[ωB97X-D3(BJ)] the gas-phase ligand exchange GaH(CH3)2 + AlH3 → GaH2(CH3) + AlH2(CH3): Ga–C bond distance (reacting bond, first reactant) = 1.97 Å, MBO of the reacting Ga–C bond in reactant 1 = 1.03, Ga partial charge in the first reactant (Hirshfeld scheme) = 0.47 e, d(Al–H) of the reacting bond in the second reactant = 1.59 Å, Al–H Mayer bond order in the second reactant (reacting bond) = 0.95, Hirshfeld charge on Al in the second reactant = 0.49 e
[ωB97X-D3(BJ)] gas-phase formation of Ga(CH3)2Br and BBr2CH3 from Ga(CH3)3 and BBr3 via ligand exchange: Ga–C bond distance (reacting bond, first reactant) = 1.97 Å, MBO of the reacting Ga–C bond in reactant 1 = 1.03, Ga partial charge in the first reactant (Hirshfeld scheme) = 0.52 e, d(B–Br) of the reacting bond in the second reactant = 1.89 Å, B–Br Mayer bond order in the second reactant (reacting bond) = 1.38, Hirshfeld charge on B in the second reactant = 0.09 e